First-principles data

According to r²SCAN+rVV10, the etch step (*N)2(*NH)SiF + HF(g) + HF(g) → (*N)(*NH)SiF2 + *NH + HF(g) (HF breaking the Si-N back bond (to *N), with a second HF as the proton's relay) on amorphous Si3N4 with 4.3 F and 4.3 NH per nm² (at the Si that starts bonded to F at 1.59, N at 1.69, N at 1.80 and N at 1.84 Å, whose 1.80 Å bond breaks, 1.16 nm² cell) (remark: a ligand bridges two atoms, which the equation doesn't show; its edge-sharing tetrahedra may be unusually reactive; one patch of a glass that a learned potential made; one site of one small amorphous model; the surface is metastable, as it has a lower form) has a zero-point energy correction to the reaction energy from separated reactants to separated products of 0.16 eV.
According to r²SCAN+rVV10, the reaction Cl* + H* → HCl(g) (recombinative desorption) at two neighbouring rebonded atoms at a step's foot (Si-Cl and Si-H) on otherwise H-passivated Si(001)-2×1 surface with rebonded SB steps (slab model with a 4.73 nm² lateral cell) has a zero-point energy correction to the reaction energy to the separated products of -0.08 eV.
According to r²SCAN+rVV10, the etch step (*NH)3SiF + HF(g) + NH3(g) → (*NH)2SiF2 + *NH2 + NH3(g) (HF breaking the Si-N back bond, with NH3 as the proton's relay; NH in place of three of the site's O neighbours) on α-cristobalite SiO2(101) with 4.9 single silanols per nm² (1.63 nm² cell) has a zero-point energy correction to the reaction energy, from separated reactants to separated products of 0.13 eV.
According to r²SCAN+rVV10, the etch step F2(g) → F (on a further Ge) + F (on the site's own Ge), with none of the surface's bonds parted, though Ge-Ge is stretched to 3.0 Å (the first reaction of F2 near the Ge-Ge back bond of (*Ge)2(*GeH)GeH) on H-terminated Ge(100)-(2×1) (one H per dimer atom) (simulation box with 1.28 nm² in-plane area) has a ZPE correction to ΔE_rxn (product relative to separated reactants) of 0.03 eV.
At the r²SCAN+rVV10 level, the reaction Cl* + H* → HCl(g) (recombinative desorption) at two neighbouring rebonded atoms at a step's foot (Si-Cl and Ge-H) on otherwise H-covered Si(001)-2×1 with rebonded SB steps (4.73 nm² cell) shows a zero-point energy correction to the reaction energy to the separated products of -0.07 eV.
At the r²SCAN+rVV10 level, the reaction AlMe2* → AlMe* + Me* (further dissociation; following AlMe3 → AlMe2* + Me*; the grafted Al is bonded to one N of the surface) on bare TiN(100) (1.16 nm² cell) (remark: its electronic state is in doubt) shows a zero-point energy correction to the reaction energy of -0.04 eV.